Relaxed structures from a DFT study of HI adsorbed on Mo(110) precovered with 1.7 PhEt per nm²

They can include metastable forms and reference structures, such as a clean host or a free molecule. Learned potentials proposed many of the starting structures, and made any amorphous part.

A slab (C24H31IMo100), relaxed in rev-vdW-DF2 with the first 50 atoms held:
156
Lattice="13.6343 0 0 -4.5448 12.8545 0 0 0 25" pbc="T T F"
Mo 0 0 6
Mo 2.727 0 6
Mo 5.454 0 6
Mo 8.181 0 6
Mo 10.907 0 6
Mo -0.909 2.571 6
Mo 1.818 2.571 6
Mo 4.545 2.571 6
Mo 7.272 2.571 6
Mo 9.998 2.571 6
Mo -1.818 5.142 6
Mo 0.909 5.142 6
Mo 3.636 5.142 6
Mo 6.363 5.142 6
Mo 9.089 5.142 6
Mo -2.727 7.713 6
Mo 0 7.713 6
Mo 2.727 7.713 6
Mo 5.454 7.713 6
Mo 8.181 7.713 6
Mo -3.636 10.284 6
Mo -0.909 10.284 6
Mo 1.818 10.284 6
Mo 4.545 10.284 6
Mo 7.272 10.284 6
Mo 0.909 1.286 8.226
Mo 3.636 1.286 8.226
Mo 6.363 1.286 8.226
Mo 9.089 1.286 8.226
Mo 11.816 1.286 8.226
Mo 0 3.856 8.226
Mo 2.727 3.856 8.226
Mo 5.454 3.856 8.226
Mo 8.181 3.856 8.226
Mo 10.907 3.856 8.226
Mo -0.909 6.427 8.226
Mo 1.818 6.427 8.226
Mo 4.545 6.427 8.226
Mo 7.272 6.427 8.226
Mo 9.999 6.427 8.226
Mo -1.818 8.998 8.226
Mo 0.909 8.998 8.226
Mo 3.636 8.998 8.226
Mo 6.363 8.998 8.226
Mo 9.089 8.998 8.226
Mo -2.727 11.569 8.226
Mo 0 11.569 8.226
Mo 2.727 11.569 8.226
Mo 5.454 11.569 8.226
Mo 8.181 11.569 8.226
Mo -0.905 2.559 10.438
Mo 7.291 2.577 10.45
Mo 0.91 5.137 10.424
Mo 8.189 7.706 10.441
Mo -3.62 10.29 10.447
Mo -0.905 10.268 10.448
Mo 4.534 10.308 10.446
Mo 0.918 12.849 10.435
Mo 6.366 12.84 10.442
Mo 2.725 0.001 10.478
Mo 8.177 0.016 10.465
Mo 1.808 2.589 10.458
Mo 4.56 2.562 10.462
Mo 10.009 2.554 10.47
Mo 3.639 5.126 10.461
Mo 6.353 5.135 10.46
Mo 9.069 5.143 10.452
Mo 11.81 5.144 10.473
Mo -2.73 7.729 10.455
Mo 0.007 7.71 10.46
Mo 2.737 7.706 10.456
Mo 5.458 7.705 10.476
Mo 1.808 10.281 10.463
Mo 7.291 10.272 10.471
Mo 9.079 12.852 10.461
Mo 3.623 1.3 12.58
Mo 9.113 1.264 12.588
Mo 2.749 3.839 12.598
Mo 8.193 3.844 12.582
Mo 5.456 3.861 12.588
Mo 10.891 3.871 12.576
Mo -0.882 6.433 12.578
Mo 1.796 6.409 12.553
Mo 4.566 6.378 12.649
Mo -1.804 8.982 12.587
Mo 0.91 8.979 12.593
Mo 3.643 8.985 12.623
Mo 6.338 9.03 12.578
Mo -2.724 11.547 12.571
Mo 5.484 11.573 12.57
Mo 8.203 11.564 12.589
Mo 6.375 1.273 12.685
Mo 11.845 1.284 12.696
Mo 0.009 3.848 12.685
Mo 7.301 6.431 12.69
Mo 10.046 6.405 12.749
Mo 9.091 8.985 12.7
Mo 2.77 11.544 12.736
Mo 0.031 11.557 12.69
Mo 0.941 1.259 12.755
C 4.759 0.447 14.582
C 12.107 3.172 14.592
C 7.505 8.168 14.58
H 3.873 1.074 14.84
C 0.914 2.934 14.82
H 11.224 3.802 14.846
C 9.955 7.989 14.821
C 7.21 0.275 14.883
C 13.083 0.918 14.922
C 6.04 1.097 14.872
C 0.781 1.486 14.943
C 11.919 1.745 14.877
C -0.231 3.812 14.863
C 8.532 5.937 14.865
C 9.854 6.537 14.926
C 7.349 6.742 14.871
H 6.616 8.784 14.856
C 8.785 8.842 14.865
C 1.246 11.079 14.852
C 2.567 11.682 14.928
C 0.038 11.866 14.865
H 1.875 3.361 15.146
I 3.52 7.597 15.06
H 8.153 0.719 15.225
H 8.446 4.895 15.2
H -0.855 5.847 15.224
H -2.737 8.425 15.182
H 1.163 10.039 15.197
H -2.082 11.807 15.223
H 6.059 2.083 15.341
H 8.43 12.75 15.291
H 10.997 1.404 15.352
H 6.443 6.373 15.355
H 3.377 11.115 15.393
H 1.571 0.934 15.457
H 10.645 6 15.454
H 7.923 10.694 15.482
H 0.843 5.525 15.564
H -1.228 10.3 15.584
H 9.692 10.632 15.637
C -0.167 5.093 15.664
C -1.151 11.399 15.673
C 8.77 10.044 15.782
H 4.873 7.948 16.253
C -0.512 4.882 17.145
C -1.073 11.806 17.151
H 3.521 0.046 17.259
H -1.53 4.479 17.264
C 8.619 9.65 17.258
H 7.692 9.08 17.42
H 0.186 4.168 17.608
H 9.463 9.021 17.582
H -0.174 11.382 17.623
H -0.453 5.83 17.701
H -1.955 11.449 17.705
H 8.589 10.541 17.904

A slab (C24H31IMo100), relaxed in rev-vdW-DF2 with the first 50 atoms held:
156
Lattice="13.6343 0 0 -4.5448 12.8545 0 0 0 25" pbc="T T F"
Mo 0 0 6
Mo 2.727 0 6
Mo 5.454 0 6
Mo 8.181 0 6
Mo 10.907 0 6
Mo -0.909 2.571 6
Mo 1.818 2.571 6
Mo 4.545 2.571 6
Mo 7.272 2.571 6
Mo 9.998 2.571 6
Mo -1.818 5.142 6
Mo 0.909 5.142 6
Mo 3.636 5.142 6
Mo 6.363 5.142 6
Mo 9.089 5.142 6
Mo -2.727 7.713 6
Mo 0 7.713 6
Mo 2.727 7.713 6
Mo 5.454 7.713 6
Mo 8.181 7.713 6
Mo -3.636 10.284 6
Mo -0.909 10.284 6
Mo 1.818 10.284 6
Mo 4.545 10.284 6
Mo 7.272 10.284 6
Mo 0.909 1.286 8.226
Mo 3.636 1.286 8.226
Mo 6.363 1.286 8.226
Mo 9.089 1.286 8.226
Mo 11.816 1.286 8.226
Mo 0 3.856 8.226
Mo 2.727 3.856 8.226
Mo 5.454 3.856 8.226
Mo 8.181 3.856 8.226
Mo 10.907 3.856 8.226
Mo -0.909 6.427 8.226
Mo 1.818 6.427 8.226
Mo 4.545 6.427 8.226
Mo 7.272 6.427 8.226
Mo 9.999 6.427 8.226
Mo -1.818 8.998 8.226
Mo 0.909 8.998 8.226
Mo 3.636 8.998 8.226
Mo 6.363 8.998 8.226
Mo 9.089 8.998 8.226
Mo -2.727 11.569 8.226
Mo 0 11.569 8.226
Mo 2.727 11.569 8.226
Mo 5.454 11.569 8.226
Mo 8.181 11.569 8.226
Mo 1.819 2.57 10.427
Mo 7.271 2.564 10.431
Mo 3.639 5.147 10.435
Mo 9.09 5.137 10.445
Mo -2.716 7.716 10.434
Mo 2.744 7.705 10.445
Mo 5.456 7.725 10.438
Mo -4.539 12.849 10.432
Mo 2.722 0.019 10.458
Mo 4.535 2.572 10.472
Mo 9.977 2.575 10.458
Mo 12.718 2.58 10.479
Mo 0.916 5.116 10.453
Mo 6.365 5.141 10.476
Mo 11.806 5.16 10.451
Mo 0.023 7.696 10.471
Mo 8.196 7.705 10.476
Mo -0.93 10.293 10.463
Mo 1.808 10.279 10.453
Mo 4.534 10.288 10.479
Mo 7.264 10.278 10.451
Mo 9.976 10.28 10.455
Mo 0.922 12.846 10.455
Mo 6.383 12.849 10.456
Mo 3.649 12.85 10.474
Mo 3.661 1.245 12.585
Mo 6.356 1.289 12.586
Mo 9.097 1.29 12.569
Mo 11.806 1.294 12.57
Mo 5.476 3.797 12.593
Mo 0.002 3.886 12.568
Mo -0.922 6.438 12.578
Mo 7.234 6.458 12.59
Mo -1.812 8.987 12.571
Mo 0.897 9.017 12.589
Mo 3.611 8.974 12.574
Mo 6.372 8.985 12.581
Mo 9.113 8.993 12.582
Mo 0.033 11.549 12.599
Mo 5.473 11.538 12.628
Mo 0.932 1.273 12.655
Mo 10.948 3.841 12.743
Mo 2.728 3.879 12.671
Mo 8.185 3.861 12.7
Mo 1.798 6.447 12.743
Mo 4.539 6.417 12.684
Mo 9.991 6.412 12.709
Mo -2.699 11.547 12.744
Mo 2.687 11.607 12.667
Mo 8.211 11.581 12.698
C 12.999 0.513 14.628
C 4.252 4.601 14.628
C 8.4 5.584 14.599
C 1.834 0.32 14.78
C 0.661 1.156 14.837
C 1.799 4.896 14.793
C 10.847 5.385 14.83
C 3.291 6.88 14.811
C 9.508 11.137 14.839
H 12.11 1.125 14.89
C 9.415 3.344 14.884
H 5.105 3.943 14.899
C 10.742 3.934 14.926
C 2.937 4.013 14.857
C 8.24 4.158 14.89
C 4.452 6.031 14.86
H 7.52 6.21 14.867
C 9.687 6.247 14.878
C 1.923 6.356 14.909
C -2.781 11.713 14.912
C 8.315 11.939 14.878
H 2.787 0.763 15.111
H 0.831 4.487 15.124
I 4.129 11.236 15.085
H 9.321 2.304 15.221
H -1.846 5.818 15.191
H 3.417 7.913 15.163
H 9.423 10.105 15.194
H 0.711 2.13 15.33
H 2.851 3.045 15.353
H 11.542 3.387 15.432
H 7.331 3.783 15.361
H 5.345 6.382 15.381
H 7.416 11.55 15.36
H -0.083 6.817 15.537
H 8.871 8.117 15.512
H -1.71 9.944 15.514
H -0.743 11.416 15.525
H 10.64 8.008 15.65
H 1.015 8.191 15.554
C 0.95 7.112 15.793
C 9.702 7.444 15.801
C -1.745 11.019 15.777
H 4.112 12.73 16.066
C 1.205 6.885 17.289
C 9.557 7.051 17.277
C -2.021 11.186 17.277
H 8.619 6.5 17.449
H 1.112 5.819 17.548
H -3 10.761 17.547
H 10.389 6.404 17.594
H 2.219 7.21 17.569
H -2.028 12.25 17.561
H 0.485 7.449 17.901
H 9.552 7.942 17.924
H -1.251 10.678 17.878

A slab (C24H31IMo100), relaxed in rev-vdW-DF2 with the first 50 atoms held:
156
Lattice="13.6343 0 0 -4.5448 12.8545 0 0 0 25" pbc="T T F"
Mo 0 0 6
Mo 2.727 0 6
Mo 5.454 0 6
Mo 8.181 0 6
Mo 10.907 0 6
Mo -0.909 2.571 6
Mo 1.818 2.571 6
Mo 4.545 2.571 6
Mo 7.272 2.571 6
Mo 9.998 2.571 6
Mo -1.818 5.142 6
Mo 0.909 5.142 6
Mo 3.636 5.142 6
Mo 6.363 5.142 6
Mo 9.089 5.142 6
Mo -2.727 7.713 6
Mo 0 7.713 6
Mo 2.727 7.713 6
Mo 5.454 7.713 6
Mo 8.181 7.713 6
Mo -3.636 10.284 6
Mo -0.909 10.284 6
Mo 1.818 10.284 6
Mo 4.545 10.284 6
Mo 7.272 10.284 6
Mo 0.909 1.286 8.226
Mo 3.636 1.286 8.226
Mo 6.363 1.286 8.226
Mo 9.089 1.286 8.226
Mo 11.816 1.286 8.226
Mo 0 3.856 8.226
Mo 2.727 3.856 8.226
Mo 5.454 3.856 8.226
Mo 8.181 3.856 8.226
Mo 10.907 3.856 8.226
Mo -0.909 6.427 8.226
Mo 1.818 6.427 8.226
Mo 4.545 6.427 8.226
Mo 7.272 6.427 8.226
Mo 9.999 6.427 8.226
Mo -1.818 8.998 8.226
Mo 0.909 8.998 8.226
Mo 3.636 8.998 8.226
Mo 6.363 8.998 8.226
Mo 9.089 8.998 8.226
Mo -2.727 11.569 8.226
Mo 0 11.569 8.226
Mo 2.727 11.569 8.226
Mo 5.454 11.569 8.226
Mo 8.181 11.569 8.226
Mo -0.906 2.559 10.438
Mo 7.291 2.577 10.45
Mo 0.91 5.137 10.424
Mo 8.189 7.706 10.441
Mo -3.62 10.29 10.447
Mo -0.905 10.268 10.448
Mo 4.534 10.309 10.446
Mo 0.918 12.849 10.435
Mo 6.366 12.84 10.442
Mo 2.725 0.001 10.478
Mo 8.177 0.016 10.465
Mo 1.808 2.589 10.458
Mo 4.56 2.563 10.462
Mo 10.009 2.554 10.47
Mo 3.639 5.126 10.461
Mo 6.353 5.135 10.46
Mo 9.069 5.143 10.452
Mo 11.81 5.145 10.473
Mo -2.731 7.729 10.455
Mo 0.007 7.71 10.46
Mo 2.737 7.706 10.456
Mo 5.458 7.706 10.476
Mo 1.808 10.281 10.463
Mo 7.291 10.272 10.47
Mo 9.079 12.852 10.461
Mo 3.622 1.301 12.579
Mo 9.113 1.264 12.588
Mo 2.748 3.839 12.598
Mo 8.192 3.844 12.582
Mo 5.456 3.862 12.588
Mo 10.89 3.871 12.575
Mo -0.882 6.433 12.578
Mo 1.796 6.41 12.553
Mo 4.566 6.378 12.649
Mo -1.804 8.983 12.587
Mo 0.91 8.979 12.593
Mo 3.643 8.985 12.623
Mo 6.337 9.03 12.577
Mo -2.724 11.548 12.571
Mo 5.484 11.574 12.57
Mo 8.203 11.564 12.589
Mo 6.374 1.273 12.684
Mo 11.845 1.284 12.695
Mo 0.009 3.848 12.684
Mo 7.301 6.432 12.691
Mo 10.045 6.406 12.749
Mo 9.092 8.986 12.699
Mo 2.77 11.545 12.737
Mo 0.031 11.557 12.689
Mo 0.941 1.259 12.755
C 4.756 0.446 14.581
C 12.104 3.173 14.59
C 7.502 8.168 14.579
H 3.87 1.074 14.838
C 0.91 2.939 14.824
H 11.219 3.802 14.843
C 9.952 7.993 14.822
C 7.207 0.274 14.883
C 13.082 0.921 14.922
C 6.038 1.097 14.871
C 0.78 1.491 14.944
C 11.917 1.747 14.876
C -0.236 3.815 14.863
C 8.532 5.939 14.867
C 9.853 6.541 14.928
C 7.348 6.742 14.872
H 6.612 8.784 14.855
C 8.782 8.845 14.863
C 1.242 11.078 14.854
C 2.563 11.681 14.929
C 0.035 11.866 14.865
I 3.519 7.598 15.06
H 8.15 0.718 15.225
H 1.871 3.367 15.151
H 8.448 4.897 15.201
H -0.856 5.856 15.197
H -2.74 8.431 15.184
H 1.159 10.039 15.199
H -2.088 11.803 15.209
H 6.056 2.082 15.341
H 8.431 12.753 15.291
H 10.996 1.405 15.352
H 6.443 6.372 15.355
H 3.374 11.114 15.393
H 1.57 0.939 15.458
H 10.645 6.005 15.455
H 7.919 10.699 15.471
H 0.837 5.53 15.563
H -1.232 10.299 15.58
H 9.686 10.634 15.637
C -0.177 5.102 15.653
C -1.158 11.398 15.666
C 8.762 10.049 15.777
H 4.873 7.949 16.254
C -0.544 4.908 17.13
C -1.093 11.81 17.143
H 3.497 0.051 17.249
H -1.566 4.513 17.238
C 8.6 9.659 17.253
H 7.671 9.09 17.41
H 0.142 4.192 17.61
H 9.441 9.031 17.587
H -0.196 11.391 17.624
H -0.487 5.861 17.678
H -1.978 11.452 17.692
H 8.565 10.553 17.896

A slab (C24H31IMo100), relaxed in rev-vdW-DF2 with the first 50 atoms held:
156
Lattice="13.6343 0 0 -4.5448 12.8545 0 0 0 25" pbc="T T F"
Mo 0 0 6
Mo 2.727 0 6
Mo 5.454 0 6
Mo 8.181 0 6
Mo 10.907 0 6
Mo -0.909 2.571 6
Mo 1.818 2.571 6
Mo 4.545 2.571 6
Mo 7.272 2.571 6
Mo 9.998 2.571 6
Mo -1.818 5.142 6
Mo 0.909 5.142 6
Mo 3.636 5.142 6
Mo 6.363 5.142 6
Mo 9.089 5.142 6
Mo -2.727 7.713 6
Mo 0 7.713 6
Mo 2.727 7.713 6
Mo 5.454 7.713 6
Mo 8.181 7.713 6
Mo -3.636 10.284 6
Mo -0.909 10.284 6
Mo 1.818 10.284 6
Mo 4.545 10.284 6
Mo 7.272 10.284 6
Mo 0.909 1.286 8.226
Mo 3.636 1.286 8.226
Mo 6.363 1.286 8.226
Mo 9.089 1.286 8.226
Mo 11.816 1.286 8.226
Mo 0 3.856 8.226
Mo 2.727 3.856 8.226
Mo 5.454 3.856 8.226
Mo 8.181 3.856 8.226
Mo 10.907 3.856 8.226
Mo -0.909 6.427 8.226
Mo 1.818 6.427 8.226
Mo 4.545 6.427 8.226
Mo 7.272 6.427 8.226
Mo 9.999 6.427 8.226
Mo -1.818 8.998 8.226
Mo 0.909 8.998 8.226
Mo 3.636 8.998 8.226
Mo 6.363 8.998 8.226
Mo 9.089 8.998 8.226
Mo -2.727 11.569 8.226
Mo 0 11.569 8.226
Mo 2.727 11.569 8.226
Mo 5.454 11.569 8.226
Mo 8.181 11.569 8.226
Mo 10.918 0.003 10.427
Mo 4.553 2.57 10.431
Mo 10.009 2.565 10.446
Mo 6.37 5.143 10.426
Mo 11.804 5.145 10.447
Mo 0.885 5.152 10.448
Mo 0.006 7.706 10.439
Mo 2.714 7.727 10.432
Mo 8.186 7.711 10.438
Mo -3.633 10.281 10.446
Mo 1.827 10.282 10.443
Mo -1.817 12.838 10.44
Mo -0.001 0 10.467
Mo 8.171 0 10.476
Mo -0.899 2.579 10.457
Mo 1.829 2.559 10.46
Mo 7.263 2.583 10.463
Mo 9.075 5.138 10.472
Mo 3.631 5.15 10.471
Mo -2.727 7.717 10.482
Mo 5.463 7.695 10.457
Mo -0.887 10.275 10.479
Mo 4.549 10.273 10.459
Mo 7.282 10.281 10.478
Mo 0.9 12.844 10.472
Mo 4.522 6.409 12.546
Mo 0.898 1.285 12.585
Mo 9.132 1.299 12.566
Mo 11.828 1.299 12.594
Mo 0.014 3.842 12.592
Mo 2.679 3.841 12.567
Mo 8.214 3.802 12.564
Mo 10.92 3.848 12.584
Mo -1.834 9.034 12.571
Mo 3.645 8.962 12.571
Mo 6.339 8.979 12.647
Mo -2.712 11.573 12.57
Mo 0.02 11.568 12.596
Mo 2.717 11.573 12.625
Mo 5.498 11.586 12.615
Mo 8.176 11.609 12.586
Mo 3.653 1.288 12.697
Mo 5.46 3.836 12.657
Mo -0.882 6.42 12.696
Mo 1.869 6.419 12.734
Mo 7.26 6.397 12.686
Mo 9.999 6.407 12.651
Mo 0.905 8.982 12.704
Mo 6.396 1.281 12.754
Mo 9.077 9.013 12.758
C 3.777 2.994 14.581
C -0.664 8.113 14.566
C 4.873 0.809 14.838
H 2.868 3.587 14.835
C 5.044 3.686 14.841
C 8.759 6.382 14.759
C 9.546 7.616 14.758
C 6.675 7.703 14.76
C 1.782 7.982 14.822
H -1.549 8.731 14.832
C 7.46 8.936 14.764
C 6.178 1.447 14.936
C 3.64 1.561 14.872
C 6.237 2.896 14.88
C 0.401 5.905 14.88
C 7.33 6.433 14.909
C 1.708 6.527 14.921
C -0.796 6.686 14.875
C 0.598 8.815 14.87
C 8.897 8.906 14.968
H 9.249 5.468 15.111
H 5.636 7.765 15.098
H 6.957 9.835 15.127
I 4.213 11.187 15.058
H 8.881 11.77 15.111
H 7.167 3.357 15.233
H 0.329 4.861 15.212
H 10.539 7.546 15.2
H 2.717 8.429 15.184
H 0.278 12.626 15.188
H 1.536 1.506 15.328
H 5.019 4.667 15.32
H 6.989 0.916 15.444
H 6.813 5.614 15.405
H 2.527 5.994 15.411
H -1.683 6.281 15.364
H -0.347 10.611 15.519
H -2.16 12.824 15.558
C 2.482 1.06 15.703
H -3.031 9.988 15.695
H 1.412 10.614 15.736
C 0.513 9.983 15.826
C 9.538 9.864 15.962
C 8.889 11.236 16.085
H 4.143 12.637 16.132
H 7.853 11.182 16.451
H -4.181 11.868 16.787
H 9.523 9.375 16.957
C 2.647 1.384 17.194
C 0.331 9.538 17.283
H 2.72 2.471 17.355
H -0.576 8.924 17.399
H 3.563 0.923 17.596
H 1.188 8.934 17.619
H 1.791 1.013 17.778
H 0.242 10.407 17.953

A slab (C24H30Mo100), relaxed in rev-vdW-DF2 with the first 50 atoms held:
154
Lattice="13.6343 0 0 -4.5448 12.8545 0 0 0 25" pbc="T T F"
Mo 0 0 6
Mo 2.727 0 6
Mo 5.454 0 6
Mo 8.181 0 6
Mo 10.907 0 6
Mo -0.909 2.571 6
Mo 1.818 2.571 6
Mo 4.545 2.571 6
Mo 7.272 2.571 6
Mo 9.998 2.571 6
Mo -1.818 5.142 6
Mo 0.909 5.142 6
Mo 3.636 5.142 6
Mo 6.363 5.142 6
Mo 9.089 5.142 6
Mo -2.727 7.713 6
Mo 0 7.713 6
Mo 2.727 7.713 6
Mo 5.454 7.713 6
Mo 8.181 7.713 6
Mo -3.636 10.284 6
Mo -0.909 10.284 6
Mo 1.818 10.284 6
Mo 4.545 10.284 6
Mo 7.272 10.284 6
Mo 0.909 1.286 8.226
Mo 3.636 1.286 8.226
Mo 6.363 1.286 8.226
Mo 9.089 1.286 8.226
Mo 11.816 1.286 8.226
Mo 0 3.856 8.226
Mo 2.727 3.856 8.226
Mo 5.454 3.856 8.226
Mo 8.181 3.856 8.226
Mo 10.907 3.856 8.226
Mo -0.909 6.427 8.226
Mo 1.818 6.427 8.226
Mo 4.545 6.427 8.226
Mo 7.272 6.427 8.226
Mo 9.999 6.427 8.226
Mo -1.818 8.998 8.226
Mo 0.909 8.998 8.226
Mo 3.636 8.998 8.226
Mo 6.363 8.998 8.226
Mo 9.089 8.998 8.226
Mo -2.727 11.569 8.226
Mo 0 11.569 8.226
Mo 2.727 11.569 8.226
Mo 5.454 11.569 8.226
Mo 8.181 11.569 8.226
Mo 7.291 2.575 10.45
Mo 12.727 2.56 10.438
Mo 0.916 5.14 10.432
Mo 8.187 7.709 10.444
Mo -3.623 10.29 10.448
Mo -0.906 10.268 10.448
Mo 6.367 12.841 10.438
Mo 0.918 12.853 10.435
Mo 2.723 0.001 10.479
Mo 8.178 0.014 10.463
Mo 13.623 -0.001 10.462
Mo 1.805 2.586 10.453
Mo 4.559 2.564 10.462
Mo 10.009 2.554 10.469
Mo 3.64 5.134 10.459
Mo 6.359 5.128 10.45
Mo 9.069 5.144 10.452
Mo 11.812 5.144 10.475
Mo -2.73 7.728 10.458
Mo 0.01 7.708 10.464
Mo 2.735 7.708 10.451
Mo 5.467 7.709 10.461
Mo 1.803 10.284 10.462
Mo 4.529 10.298 10.455
Mo 7.29 10.274 10.472
Mo 3.616 1.306 12.581
Mo 9.112 1.262 12.586
Mo 8.189 3.844 12.581
Mo 2.748 3.852 12.592
Mo 5.453 3.864 12.581
Mo 10.888 3.878 12.575
Mo -0.872 6.433 12.576
Mo 1.831 6.42 12.582
Mo 4.535 6.421 12.59
Mo -1.8 8.985 12.579
Mo 0.945 8.982 12.594
Mo 3.658 8.957 12.596
Mo 6.305 9.02 12.605
Mo -2.726 11.547 12.571
Mo 5.477 11.562 12.574
Mo 8.196 11.558 12.588
Mo 6.376 1.27 12.682
Mo 11.842 1.286 12.691
Mo 0.012 3.846 12.688
Mo 7.283 6.429 12.684
Mo 10.039 6.406 12.748
Mo 9.084 8.979 12.697
Mo 2.768 11.543 12.741
Mo 0.029 11.559 12.683
Mo 0.94 1.259 12.757
C 4.744 0.437 14.577
C 12.096 3.175 14.589
C 7.475 8.16 14.584
H 3.858 1.066 14.832
C 0.9 2.934 14.838
H 11.212 3.807 14.84
C 9.923 7.974 14.829
H 6.58 8.778 14.843
C 1.229 11.068 14.849
C 7.194 0.263 14.89
C 13.067 0.92 14.921
C 6.026 1.088 14.866
C 0.766 1.487 14.948
C 11.906 1.749 14.872
C -0.242 3.813 14.868
C 8.49 5.928 14.877
C 9.813 6.524 14.931
C 7.312 6.737 14.874
C 8.758 8.832 14.864
C 2.549 11.671 14.935
C 0.022 11.857 14.86
H 8.136 0.707 15.235
H 1.86 3.359 15.166
H 8.402 4.885 15.206
H -0.865 5.854 15.194
H -2.767 8.406 15.19
H 1.148 10.026 15.187
H -2.103 11.793 15.184
H 10.981 1.409 15.343
H 6.044 2.074 15.335
H 6.386 6.365 15.316
H 8.412 12.752 15.288
H 10.607 5.98 15.448
H 3.356 11.101 15.399
H 1.554 0.93 15.459
H 7.901 10.688 15.476
C -0.18 5.106 15.649
H 0.833 5.535 15.55
H -1.25 10.291 15.567
H 9.67 10.629 15.61
C -1.178 11.39 15.651
C 8.75 10.042 15.771
C -0.536 4.919 17.13
C -1.128 11.807 17.127
H 3.461 0.048 17.23
H -1.555 4.519 17.247
C 8.622 9.665 17.254
H 7.699 9.093 17.437
H 0.158 4.213 17.61
H 9.472 9.043 17.574
H -0.237 11.388 17.62
H -0.481 5.876 17.672
H -2.019 11.451 17.668
H 8.598 10.564 17.889
